## lithium titanium oxide LiTi$_{3}$O$_{6}$ [R3]
PBEsol+DMFT results
maximum long-time d-shell magnetic moment in the paramagnetic phase: 0.224 μB
largest instantaneous d-shell moment m$_{inst}$: 1.225 μB

## chromium silver sulfide Cr$_{2}$AgS$_{4}$ [I4$_{1}$/amd], S$_\text{Cr}^{×}$ center, supercell of 28 atoms
PBEsol+DMFT results
maximum long-time d-shell magnetic moment in the paramagnetic phase: 3.071 μB
largest instantaneous d-shell moment m$_{inst}$: 3.307 μB

## InCr3VTe8 [R3m]
PBEsol+DMFT results
maximum long-time d-shell magnetic moment in the paramagnetic phase: 3.374 μB
largest instantaneous d-shell moment m$_{inst}$: 3.591 μB

## copper cobalt titanium selenide CuCoTiSe$_{4}$ [Imma]
PBEsol+DMFT results
maximum long-time d-shell magnetic moment in the paramagnetic phase: 0.166 μB
largest instantaneous d-shell moment m$_{inst}$: 1.462 μB
mass enhancement factor: 1.239

## Rh-Ga compound RhGa$_{4}$ [P$\bar{4}$2$_{1}$c], (001) surface, t$_{film}$ = 9.7 Å
PBEsol+DMFT results
maximum long-time d-shell magnetic moment in the paramagnetic phase: 0.036 μB
largest instantaneous d-shell moment m$_{inst}$: 1.176 μB
mass enhancement factor: 1.021

## Cr-Pd-Ag compound CrPd$_{14}$Ag [P4/mmm]
PBEsol+DMFT results
maximum long-time d-shell magnetic moment in the paramagnetic phase: 4.207 μB
largest instantaneous d-shell moment m$_{inst}$: 4.317 μB

## barium titanium oxide BaTiO$_{3}$ [C222$_{1}$], Ru$_\text{Ti}$ center (site 1 of 2), 1 of 6 replaced
PBEsol+DMFT results
maximum long-time d-shell magnetic moment in the paramagnetic phase: 1.632 μB
largest instantaneous d-shell moment m$_{inst}$: 2.026 μB

## MnPt2Zn8 [Immm], (010) surface, 10.5 Å film
PBEsol+DMFT results
remark: not the ground state
maximum long-time d-shell magnetic moment in the paramagnetic phase: 3.448 μB
largest instantaneous d-shell moment m$_{inst}$: 3.574 μB

## Co5Ge3 [P63/mcm]
PBEsol+DMFT results
maximum long-time d-shell magnetic moment in the paramagnetic phase: 0.430 μB
largest instantaneous d-shell moment m$_{inst}$: 1.440 μB

## Mn-Al-Ga compound Mn$_{6}$Al$_{19}$Ga [Cm]
PBEsol+DMFT results
maximum long-time d-shell magnetic moment in the paramagnetic phase: 1.095 μB
largest instantaneous d-shell moment m$_{inst}$: 2.183 μB

## hafnium iron germanide HfFe$_{2}$Ge [Fm$\bar{3}$m], (110) surface, t$_{film}$ = 8.4 Å
PBEsol+DMFT results
maximum long-time d-shell magnetic moment in the paramagnetic phase: 0.870 μB
largest instantaneous d-shell moment m$_{inst}$: 1.959 μB
mass enhancement factor: 1.804

## Co-Rh-Pd compound CoRh$_{2}$Pd$_{12}$ [C2/m]
PBEsol+DMFT results
maximum long-time d-shell magnetic moment in the paramagnetic phase: 1.845 μB
largest instantaneous d-shell moment m$_{inst}$: 2.032 μB

## Fe-Ir-Pd compound FeIr$_{2}$Pd [R$\bar{3}$m], (11$\bar{2}$0) surface, t$_{film}$ = 4.0 Å
PBEsol+DMFT results
maximum long-time d-shell magnetic moment in the paramagnetic phase: 2.443 μB
largest instantaneous d-shell moment m$_{inst}$: 2.751 μB

## CsCl-type RhZn(110), t$_{film}$ = 18.9 Å
PBEsol+DMFT results
maximum long-time d-shell magnetic moment in the paramagnetic phase: 0.164 μB
largest instantaneous d-shell moment m$_{inst}$: 1.095 μB
mass enhancement factor: 1.222

## VCoPt14 [P4/mmm]
PBEsol+DMFT results
maximum long-time d-shell magnetic moment in the paramagnetic phase: 1.649 μB
largest instantaneous d-shell moment m$_{inst}$: 1.911 μB

## orthorhombic CuGeO$_{3}$ [Pmma], Bi$_\text{Ge}$ center, Bi doping level: 12.5%
PBEsol+DMFT results
remark: not the ground state
maximum long-time d-shell magnetic moment in the paramagnetic phase: 0.887 μB
largest instantaneous d-shell moment m$_{inst}$: 0.953 μB

## Mn-Fe-Ni compound MnFe$_{2}$Ni$_{3}$ [Amm2]
PBEsol+DMFT results
maximum long-time d-shell magnetic moment in the paramagnetic phase: 2.592 μB
largest instantaneous d-shell moment m$_{inst}$: 3.070 μB

## KNaRu2O6 [C2/c], Cs substituting for K, 1 in 4
PBEsol+DMFT results
remark: not the ground state
maximum long-time d-shell magnetic moment in the paramagnetic phase: 0.721 μB
largest instantaneous d-shell moment m$_{inst}$: 1.573 μB

## RuAl8 [I4/mmm], (110) surface, 11.9 Å film
PBEsol+DMFT results
maximum long-time d-shell magnetic moment in the paramagnetic phase: 0.044 μB
largest instantaneous d-shell moment m$_{inst}$: 1.407 μB
mass enhancement factor: 1.028

## L21 GdInPd$_{2}$
PBEsol+DMFT results
maximum long-time d-shell magnetic moment in the paramagnetic phase: 0.019 μB
largest instantaneous d-shell moment m$_{inst}$: 0.730 μB
mass enhancement factor: 1.011

## Ni
PBEsol+DMFT results
maximum long-time d-shell magnetic moment in the paramagnetic phase: 0.308 μB
largest instantaneous d-shell moment m$_{inst}$: 1.038 μB

## Y-Hf-Co compound YHfCo$_{4}$ [F$\bar{4}$3m], Ca$_\text{Y}$ center, 1 of 4 replaced
PBEsol+DMFT results
maximum long-time d-shell magnetic moment in the paramagnetic phase: 0.329 μB
largest instantaneous d-shell moment m$_{inst}$: 1.499 μB

## Ge$_{4}$MnSe$_{5}$(110) [I4], t$_{film}$ = 12.3 Å
PBEsol+DMFT results
maximum long-time d-shell magnetic moment in the paramagnetic phase: 4.766 μB
largest instantaneous d-shell moment m$_{inst}$: 4.791 μB

## perovskite O$_{3}$ScV
PBEsol+DMFT results
maximum long-time d-shell magnetic moment in the paramagnetic phase: 1.907 μB
largest instantaneous d-shell moment m$_{inst}$: 2.135 μB